Simulation summary

We ran r2SCAN on Ti2SeS2 (C2/m) and found that its cell volume per atom is 19 Å³ per atom.